First-principles data

When an As dangling bond with mixed Al/Ga/In back bonds (one of each) near the As-terminated In0.5Ga0.5As(001)/Al2O3 interface (1.0 Å into the In0.5Ga0.5As from interface 2, the lower As-terminated (001) face of In0.5Ga0.5As against Al2O3, total charge 0, reaction: As-H + HF → As-F + H2) is calculated with HSE06 hybrid DFT (remark: one path at one site in one model; an end point may not be fully relaxed; the path dips below its start; not checked against measurements), the energy of the initial state relative to the neutral passivated site alone and HF in the gas is 0.11 eV.
When a Zn atom (bonded to 5 O; 3.77 Å from the defect) at interstitial H (charge +1; as a hydroxyl; nearest metals In at 2.6 Å, In at 2.7 Å, Ga at 3.0 Å, Ga at 3.0 Å and Zn at 3.4 Å) in glassy InGaZnO4 is calculated with r2SCAN meta-GGA (remark: such values missed their lab check; a learned potential made the glass; the sign means little, as η is near 1), the quadrupole coupling C_Q of ⁶⁷Zn is 28.1 MHz and the field-gradient asymmetry η is 0.92.
We ran r2SCAN+rVV10 on a Cl atom (bonded to 3 Mo of the surface; one of 2 alike) of the adsorbed product of the step MoCl4* → MoCl3* + Cl* (earlier: MoCl5 dissociates at its bond to Cl) on bare Mo(110) surface (adsorbed at an areal density of 0.89/nm²) (remark: the product may have lower forms) and found that its shortest bond length Cl-Mo (to the surface) is 2.43 Å, its longest bond length Cl-Mo (to the surface) is 2.63 Å and its height above the adsorbate-free surface's top heavy atom is 2.0 Å.
We ran r2SCAN+rVV10 on polar orthorhombic (Pca21) HfO2 with Ba on 3.12% of the cation sites and compensating vacancies on 1.56% of the O sites ((001) film at -1% biaxial strain, one quasi-random Hf31BaO63 cell, single domain, axis 1 the long one and 3 along the polarization as counted from fluorite) (remark: not checked against measurements) and found that its piezoelectric constant d33,f of a clamped film (along its normal) is -2.92 pm/V.
We ran PBEsol ΔSCF on r2SCAN+rVV10 geometries on a surface Al atom (bonded to 3 O, and to C of the adsorbate; 0.5 Å above the adsorbate-free surface's top heavy atom) beside reacted AlMe2(OiPr) (split into C4H10AlO (on Al and O) and CH3 (on Al)) on Al2O3(0001) (α phase, clean surface) (adsorbed at an areal density of 0.73/nm²) (remark: its lab check passed, but had no case like this; other products may be lower) and found that its core-level Al 2p3/2 binding-energy shift (relative to the substrate's own line) is -0.49 eV.
When CH3CO adsorbed on the Ru(10-11) surface is calculated with RPBE//rev-vdW-DF2 (remark: the same calculation in rev-vdW-DF2 missed its lab check), the formation energy (against CH4(g), H2O(g) and H2(g)) is 2.01 eV.
When an O atom (bonded to 3 In and 1 Ga; 2.76 Å from the defect) at an O vacancy holding one H (charge -1; as H on metal; the missing O was bonded to 3 In and 1 Zn; nearest metals In at 1.9 Å, In at 2.2 Å, In at 2.2 Å, In at 2.4 Å and Zn at 2.9 Å) in amorphous In-Ga-Zn oxide (In:Ga:Zn = 4:2:3) is calculated with r2SCAN meta-GGA (remark: such values missed their lab check; a learned potential made the glass; it may ionize in a larger cell; metals trap two of the electrons, and in HSE06 such forms are almost never as stable as charge +1), the quadrupole coupling C_Q of ¹⁷O is 2.05 MHz and the field-gradient asymmetry η is 0.56.
When monoclinic Hf0.5Zr0.5O2 (P21/c) with Sc on 6.25% of its metal sites, 1.56% of its O sites vacant as charge compensation and an extra 3.12% vacant without it (0 GPa, Hf15Zr15Sc2O61 quasirandom supercell, single configuration) is calculated with HSE06 on r2SCAN+rVV10 geometries (remark: not checked against measurements), the energy relative to the polar Pca21 phase is -51.4 meV per formula unit.
We ran HSE06 (partly with r2SCAN force constants) + T-matrix and Boltzmann transport on Ge_Ga in corundum-type gallium oxide (1E20 defects/cc, defect charge +1, free-carrier scattering off) (remark: the same calculation in r2SCAN missed its lab check on dopants that give free carriers) and found that its mean phonon-defect scattering rate from the mass change alone (1.5 THz) is 0.00046 ns⁻¹, its mean phonon-defect scattering rate from the mass change alone (2 THz) is 0.0017 ns⁻¹, its mean phonon-defect scattering rate from the mass change alone (3 THz) is 0.013 ns⁻¹, its mean phonon-defect scattering rate from the mass change alone (4 THz) is 0.098 ns⁻¹, its mean phonon-defect scattering rate from the mass change alone (6 THz) is 0.16 ns⁻¹ and its mean phonon-defect scattering rate from the mass change alone (8 THz) is 0.21 ns⁻¹.
When the reaction Ru(tmm)(CO)3 → C7H5O3Ru* + H* (by C-H scission; Ru(tmm)(CO)3 = tricarbonyl(trimethylenemethane)ruthenium) at a full inhibitor layer of aniline (bound by aniline → aniline*; 1.8 per nm²) on bare Pt(111) (1.67 nm² cell) is calculated with r2SCAN+rVV10 (remark: not checked against measurements; no path to this product was searched; the inhibitors move aside, over an unknown barrier), the reaction energy (from the separated reactants to the adsorbed products) is -2.06 eV.
When trivalent Si center back-bonded to two Si atoms and one O atom near the interface of Si(001)/SiO2/ZrO2 (d = 0.6 Å into Si, interface 1: upper Si(001)/SiO2) is calculated with r2SCAN meta-GGA (remark: one site in one model; the same calculation in HSE06 failed its lab check), the effective correlation energy U (charge 0) is 0.94 eV.
We ran DFT (PBEsol) on a 4-atom Al cluster on bare θ-TaN(0001), ending in Ta (unreacted with the surface) (remark: the same calculation in r2SCAN+rVV10 missed its lab check; a larger cell may hold a lower, longer shape) and found that its energy of the heaped or upright form less the flat-lying form is 1.65 eV.
When bis(ethylcyclopentadienyl)ruthenium adsorbed on a full inhibitor layer of butyltrihydroxysilane (bound by Si(nBu)(OH)3 → SiC4H11O3* + H*; 2.8 per nm²), less one molecule per cell, on methylated amorphous SiO2 with 2.8 × 10¹⁴ Si-CH3/cm² and 1.4 × 10¹⁴ OH/cm² (SiOCH model) (simulation cell cross-section 1.45 nm²) is calculated with r2SCAN+rVV10 (remark: not checked against measurements; one patch of a glass that a learned potential made; the slab may have a lower form), the molecular adsorption energy (negative if bound) is -0.90 eV.
We ran B3LYP-D4/C-PCM on the first intermediate in the aqueous cleavage of the Si-C bond of Si(OH)3-CH2SiH3 (a cluster model of SiC or SiCO) by acid hydrolysis with H3O⁺ (3 further explicit waters, etchant at 1 mol/L, dissociative path; at this point: with the bond whole) and found that its Si-C distance (bond to the leaving group) is 2.174 Å.
When the gas-phase dissociation AlH2(nBu) → AlH2 + nBu is calculated with B2GP-PLYP-D3(BJ)//ωB97X-D3(BJ) (remark: not checked against measurements), the bond dissociation energy at 0 K is 3.25 eV.
We ran PBE0-D3(BJ)/SMD//B3LYP-D4 with no outer waters on the aqueous conversion of [Ta(C2H6O7P2)(OH)3(H2O)] (octahedral, singlet, ligand bound by 2 phosphoryl O, protonated at alcohol O and phosphoryl O ×2) to [Ta(C2H6O7P2)(OH)3(H2O)2] (octahedral, singlet, ligand bound by 1 phosphoryl O, protonated at alcohol O and phosphoryl O ×2) (balanced by liquid water; ligand, in any protonation state: 1-hydroxyethane-1,1-diphosphonate) (remark: not checked against measurements) and found that its standard Gibbs energy change at 25 °C is 20.5 kJ/mol.
We ran DFT-LDA on wz-AlN:B,La with 4.17% B and 4.17% La as percentages of all cation sites (0 GPa, Al44B2La2N48 quasirandom supercell, single configuration) (remark: the same calculation in r2SCAN+rVV10 missed its lab check) and found that its electromechanical coupling kt² is 7.9 %.
When the reaction Cl* + H* → HCl(g) (recombinative desorption) at the two atoms of one dimer (Ge-Cl and Si-H) on H-terminated Ge(001)-(2×1) except at the reaction site (periodic surface cell, 2.56 nm²) is calculated with rev-vdW-DF2//r2SCAN+rVV10 (remark: not checked against measurements), the reaction energy (to the separated products) is 2.09 eV, the reaction energy (to the adsorbed products, before desorption) is 1.99 eV and the desorption energy of the gaseous product is 0.10 eV.
We ran HSE06 on r2SCAN geometries on a Ga atom (with a share of the trapped electrons; neighbours O at 1.86, 1.88 and 1.97 Å; nearest metal In at 2.59 Å; 2.98 Å from the defect) at an O vacancy holding one H (charge -1; as H on metal; the missing O was bonded to 2 In and 1 Ga; nearest metals In at 2.0 Å, In at 2.3 Å, Ga at 2.4 Å, Ga at 3.0 Å and Zn at 3.5 Å) in In-Ga-Zn oxide (amorphous, 3:1:2 metal atomic ratio) (remark: such values missed their lab check; a learned potential made the glass; metals trap two of the electrons, and in HSE06 such forms are almost never as stable as charge +1; the sign means little, as η is near 1) and found that its quadrupole coupling C_Q of ⁷¹Ga is 17.1 MHz and its field-gradient asymmetry η is 0.93.
When randomly placed W atoms on Si sites in WSi2 [I4/mmm] (12.2 per 100 lattice sites, or 18% of the Si sites) is calculated with LDA on PBEsol geometries (remark: a cell changed shape, which a film might not allow), the density of states at the Fermi level is 0.34 states/(eV atom).
When an adlayer of atomic P on Al-terminated θ-CuAl2(001) (1.46 nm² cell) is calculated with rev-vdW-DF2 (remark: the surface itself rearranges; at best metastable in rev-vdW-DF2; may be far too high, as forms that rebuild the surface were set aside), the work function (14.4 per nm²) is 5.08 eV.
When the Σ15 (5-12)[11-2] symmetric tilt grain boundary in rock-salt TiN is calculated with DFT (PBEsol) (remark: not checked against measurements), the work of separation is 2.25 J/m².
We ran PBEsol (partly with r2SCAN force constants) + T-matrix and Boltzmann transport on Sc_C in 3C-silicon carbide [No. 216] (1E20 defects/cm3 of charge +3, Sc shifted off its lattice site (interstitial-like, adjacent vacancy), phonon scattering by carriers not included) (remark: the same calculation in r2SCAN missed its lab check on dopants that give free carriers; the defect's scattering is probably a little low; from a small supercell, whose images affect the defect strongly) and found that its lattice thermal conductivity at 200 K is 187 W/(m K), its lattice thermal conductivity at 400 K is 122 W/(m K) and its lattice thermal conductivity at 600 K is 93.4 W/(m K).
We ran HSE06 hybrid DFT on Sn_Cd in zinc-blende cadmium sulfide [No. 216] (remark: a charge may not be stable) and found that its transition level above valence band (+2/+1) is 1.47 eV, its transition level below conduction band (+2/+1) is 0.64 eV, its transition level above valence band (+1/0) is 1.54 eV and its transition level below conduction band (+1/0) is 0.57 eV.
We ran r2SCAN on HSE06 geometries on Fe_i in β-silicon nitride (charge -2, spin 1, about Cs symmetry, nucleus: Si with 4 N at 1.71 to 1.79 Å and 1 Fe at 2.35 Å, 2.35 Å from the atom with the most spin) (remark: the isotropic part lacks core polarization) and found that its isotropic ²⁹Si hyperfine coupling a is 5.69 MHz and its axial ²⁹Si hyperfine coupling b (A∥ = a + 2b) is -0.28 MHz.
When a 3C-SiC crystal (F-43m) with 1.8×10²¹ germanium atoms per cubic centimeter incorporated on 3.7% of its carbon sites (regularly spaced neutral dopants, constrained to the pristine r2SCAN cell, no SO coupling) is calculated with HSE06 on r2SCAN geometries (remark: not checked against measurements; the valence band edge is ill-defined), the calculated mean energy of the Ge p level in the gap (above the valence band edge) is 0.59 eV, the calculated bottom of the Ge p level in the gap (above the valence band edge) is 0.43 eV, the calculated top of the Ge p level in the gap (above the valence band edge) is 0.84 eV, the filling of the Ge p level in the gap is 100 % and the share on Ge of the Ge p level in the gap is 27 %.
When a nearest-neighbor V_O–F_O pair in HfZrO4 (HZO) [No. 7] (polar orthorhombic phase, Hf and Zr in alternate (001) planes, charge 0, spin 1/2, on the O site with 2 Hf and 1 Zr at a mean 2.11 Å and the O site with 2 Hf and 2 Zr at a mean 2.19 Å, about C1 symmetry, nucleus: F with 2 Hf at 2.19 to 2.28 Å, 1 Zr at 2.31 Å and 1 O at 2.50 Å, part of the defect, 5.12 Å from the atom with the most spin) is calculated with DD-PBE0 on HSE06 geometries, the isotropic ¹⁹F hyperfine coupling a is 6.37 MHz, the axial ¹⁹F hyperfine coupling b (A∥ = a + 2b) is 2.43 MHz and the net spin on the atom (in its Voronoi cell) is 0.006 electrons.
When Nb_Ti in tetragonal barium titanate [No. 99] is calculated with DD-RSH-CAM (remark: the perfect host is probably unstable at 0 K; a further charge may be stable; this method missed its lab check), the highest stable charge is 1 e and the lowest stable charge is 0.00 e.
When an isolated neutral Ca–Ag atom pair (zero of energy at infinitely separated atoms, lowest electronic state obtained) is calculated with scalar-relativistic MP2 (remark: not checked against measurements), the interaction energy (0.7 Å apart) is 552.1 eV, the interaction energy (0.8 Å apart) is 324.2 eV, the interaction energy (0.9 Å apart) is 198.6 eV, the interaction energy (1 Å apart) is 126.3 eV, the interaction energy (1.1 Å apart) is 82.19 eV and the interaction energy (1.2 Å apart) is 54.04 eV.
We ran r2SCAN+rVV10//rev-vdW-DF2 on Cl atom transfer from adsorbed SiCl2F to the Si-terminated CoSi2(111) surface, leaving SiClF* (remark: not checked against measurements) and found that its reaction energy (each species adsorbed separately) is 0.02 eV.
We ran ωB97X-D3(BJ) on gaseous MoCp2Br2 (name: dibromobis(cyclopentadienyl)molybdenum) and found that its zero-point energy is 4.771 eV.
When the reaction Ti(CH3)* + H* → Ti* + CH4* on Si-terminated C49-TiSi2(021) (axes a < c < b) is calculated with RPBE//rev-vdW-DF2 (remark: the saddle is only one stage's, and another may be higher; DFT didn't follow the whole path), the activation barrier from the separately adsorbed reactants is 0.77 eV.